1. In$_{7}$P$_{2}$As$_{4}$Sb in R3m, rhombohedral, neutral indium vacancy defect (site 1 of 7), 42-atom cell: DFT (r2SCAN) mean outward relaxation of the nearest neighbours around the defect -0.088 angstrom, maximum atomic displacement in the host lattice 0.403 angstrom
2. Y$_{2}$OS$_{2}$ in P2$_{1}$/c, monoclinic, phosphorus substituting for sulfur (5-fold site), 1 in 16: DD-r2SCANH (remark: doubtful) calculated width of the largest electronic gap close to E$_{F}$ 2.073 eV
3. ordered Ba$_{0.75}$Sr$_{0.25}$(11$\bar{2}$0) slab in P$\bar{6}$m2, hexagonal, 8.6 Å film: DFT (r2SCAN) γ$_{surf}$ 0.3 J/m2
4. ScHfRhCo in F$\bar{4}$3m, cubic: MACE-MPA-0 (machine-learned potential) polycrystalline longitudinal sound velocity 4.678 km/s, speed of sound (shear waves, polycrystal) 2.264 km/s, Θ$_{D}$ (elastic) 298.4 K
5. MgYPdAu, slab model of the (110) surface, about 12 Å thick: DFT-PBEsol WF 3.4 eV
6. Sc$_{4}$Rh$_{3}$Cu(110) slab in P4/mmm, tetragonal, 11.2 Å film: DFT-PBEsol WF 3.9 eV
7. RbCrVCl6, (11-20) film, about 9 Å thick, with Br for the outermost Cl: DFT-PBEsol IP 5.0 eV
8. Rb4KF5 in Immm, neutral F interstitial, 30-atom cell: DFT-PBEsol total spin moment per cell 1 μB, largest atomic spin magnetic moment 0.471 μB
9. MgNiIn in Pnma, orthorhombic: SevenNet-l3i5 (machine-learned potential) lowest zone-center optical phonon frequency (negative if imaginary) 33.23 cm⁻¹
10. ordered Ba$_{0.5}$Ca$_{0.5}$CuSi in P$\bar{3}$m1, trigonal: AM05 (remark: without LO-TO splitting) ω$_{max}$(Γ) 303 cm⁻¹
11. ordered HfPtSe$_{1.5}$Te$_{2.5}$ in Cm, monoclinic, antimony substituting for tellurium (site 4 of 5), 20% Sb: MS-PBEl near-Fermi-level density of states (DOS, window half-width ≈ 0.4 eV) 0.261 states/eV per atom
12. MoVS3Se in Pm, sheet, 2 layers: rVV10 (remark: doubtful) WF 5.7 eV
13. YZrN2 in P4/mmm, neutral Zr-on-Y antisite, 32-atom cell, from the pure elements: PET-MAD-S 1.6 (machine-learned potential) energy of formation -0.3 eV
14. La$_{4}$Ni$_{3}$Pt$_{3}$Mn$_{2}$Si$_{8}$ in C2, monoclinic: DFT (r2SCAN) ρ 7.858 g/cm³, ⟨d$_{NN}$⟩ 2.545 angstrom, unit-cell parameter a 20.92 angstrom, cell parameter along the b axis 5.880 angstrom, lattice parameter c 5.916 angstrom, ∠(a, c) of the conventional cell 106.4 deg
15. Ti$_{2}$FeIr(110) slab in P4/mmm, tetragonal, 4.2 Å film: DFT (r2SCAN) (remark: doubtful) WF 4.3 eV
16. Y$_{2}$AuIn$_{8}$ in Cmmm, orthorhombic, lanthanum substituting for yttrium, 1 in 6: DFT-PBEsol unit-cell parameter a 6.635 angstrom, cell parameter along the b axis 6.642 angstrom, lattice parameter c 11.99 angstrom, average distance from the dopant site to its 13 nearest neighbors 3.328 angstrom, relative change in volume per atom 1.055 %
17. Mg2V2O7 in C2/m, neutral O vacancy (4-fold site), 33-atom cell, from the pure elements: WC (remark: doubtful: it includes the strain energy of another functional's geometry) energy of formation 4.7 eV
18. LaRhGa$_{3}$ in I4mm, tetragonal, neutral gallium-on-rhodium antisite defect, 25-atom cell: SCAN+rVV10 near-Fermi-level density of states (DOS, window half-width ≈ 0.4 eV) 0.468 states/eV per atom
19. corundum-type V$_{2}$O$_{3}$ in R$\bar{3}$c, rhombohedral, indium substituting for vanadium, 1 in 16: DFT-PBEsol (remark: doubtful) substitutional energy 3.4 eV
20. Sr$_{3}$Cr$_{2}$O$_{8}$ in R$\bar{3}$m, rhombohedral, neutral chromium vacancy defect, 26-atom cell, from the pure elements: DFT-PBEsol (remark: doubtful: the cell, or its vacuum, may be too small for this result) energy of formation 11.6 eV
21. Pd5SnTe2 in I4/mmm, sheet, 2 layers: TASK near-Fermi-level density of states (DOS, window half-width ≈ 0.2 eV) 0.371 states/eV per atom
22. Ta2W4Mo in Cm, (010) surface, 6.7 Å film: r2SCAN+SOC (remark: doubtful: it includes the strain energy of another functional's geometry) γ$_{surf}$ 3.4 J/m2
23. Hf3Ti4N7 in R-3m, H substituting for N (site 4 of 4), 14.3% H: r2SCAN+D3(BJ) near-Fermi-level density of states (DOS, window half-width ≈ 0.4 eV) 0.376 states/eV per atom
24. Mg$_{2}$IrAl$_{3}$ in P6$_{3}$/mmc, hexagonal: LAK near-Fermi-level density of states (DOS, window half-width ≈ 0.4 eV) 0.370 states/eV per atom
25. YHfCu$_{4}$(110) slab in P4/mmm, tetragonal, 9.4 Å film: SG4 WF 3.7 eV
26. Sr$_{2}$Au$_{3}$Ga$_{4}$Bi in C222, orthorhombic, palladium substituting for gold (5-fold site), 1 in 9: DFT (r2SCAN) substitutional energy -0.2 eV
27. Hf$_{2}$Mn$_{3}$Ge$_{4}$ in Fmmm, orthorhombic: DFT-PBEsol unit-cell parameter a 5.063 angstrom, cell parameter along the b axis 8.779 angstrom, lattice parameter c 11.96 angstrom, ρ 10.15 g/cm³, ⟨d$_{NN}$⟩ 2.520 angstrom, average distance d$_{avg}$ from Hf to the 15 nearest atoms 2.962 angstrom
28. Gd$_{2}$B$_{3}$C$_{2}$(010) slab in Cmmm, orthorhombic, 20.5 Å film: DFT-PBEsol calculated E$_{g}$ 0.0 eV
29. TaNbMo2P4 in P3m1, neutral Nb interstitial, 48-atom cell, from the pure elements: DFT (r2SCAN) (remark: doubtful: it includes the strain energy of another functional's geometry) energy of formation 6.4 eV
30. Cs2Zn3S4 in Ibam: DFT (r2SCAN) unit-cell parameter a 5.830 angstrom, cell parameter along the b axis 11.35 angstrom, lattice parameter c 14.01 angstrom
31. TiGa2F8 in C2/m, Pb substituting for Ga, 1 in 6: PBEsol+DMFT maximum dynamically screened moment of a d shell in the paramagnetic state 0.981 μB, largest equal-time local magnetic moment of any d shell 1.289 μB
32. Pd$_{3}$AuSn$_{2}$Sb$_{6}$ in R$\bar{3}$, rhombohedral, cadmium substituting for palladium, 1 in 6: BLYP (remark: doubtful: it includes the strain energy of another functional's geometry) substitutional energy 1.3 eV